{"compound": "Co7Ag", "space_group": "P-6m2", "method": "BEEF-vdW", "calculated band gap [eV]": 0.00}
{"compound": "C10H8N6", "space_group": "P21", "system": "at 1.5 GPa", "method": "LDA", "calculated band gap [eV]": 3.64}